DFT results

Within HSE06 on r²SCAN geometries, a Ga atom (bonded to 4 O; 2.49 Å from the defect) at interstitial H (charge -1; as H on metal; nearest metals Ga at 1.6 Å, Ga at 2.5 Å, Ga at 3.0 Å, Ga at 3.2 Å and Ga at 3.3 Å) in amorphous Ga2O3 (remark: such values missed their lab check; a learned potential made the glass; usually not the lowest form at this charge; includes a lasting rearrangement of the glass) is found to have a nuclear quadrupole coupling constant C_Q of ⁷¹Ga of -20.0 MHz.

A Ga atom (with a share of the trapped electrons; neighbours O at 1.87, 1.89 and 1.94 Å; nearest metal Ga at 2.67 Å; 1.43 Å from the defect) at an O vacancy (charge 0; the missing O was bonded to 2 Ga and 1 Zn; nearest metals Ga at 1.4 Å, Ga at 1.7 Å, Zn at 2.1 Å, Ga at 3.5 Å and Ga at 3.8 Å) in non-crystalline Ga-Zn oxide of metal composition Ga:Zn = 2:1 was studied in DFT-r2SCAN (remark: such values missed their lab check; a learned potential made the glass; the sign means little, as η is near 1), where its nuclear quadrupole coupling constant C_Q of ⁷¹Ga equals -12.6 MHz and its EFG asymmetry parameter η equals 0.90.

A Ga atom (bonded to 4 O at 1.83 to 1.90 Å) in amorphous In-Ga oxide (In:Ga = 1:2) (defect-free, quenched sample 5) was studied in LAK on r²SCAN geometries (remark: such values missed their lab check; a learned potential made the glass), where its nuclear quadrupole coupling constant C_Q of ⁷¹Ga equals 9.9 MHz.

Within DFT-r2SCAN, a Ga atom (with a share of the trapped electrons; neighbours O at 1.89, 1.94 and 1.95 Å; nearest metal Ga at 2.49 Å; 2.39 Å from the defect) at interstitial H (charge -1; as a hydroxyl; nearest metals Ga at 2.4 Å, Ga at 2.5 Å, Ga at 2.6 Å, Ga at 2.6 Å and Ga at 2.9 Å) in non-crystalline Ga-Zn oxide of metal composition Ga:Zn = 5:1 (remark: such values missed their lab check; a learned potential made the glass; metals trap two of the electrons; includes a lasting rearrangement of the glass) is found to have a nuclear quadrupole coupling constant C_Q of ⁷¹Ga of -28.3 MHz and an EFG asymmetry parameter η of 0.26.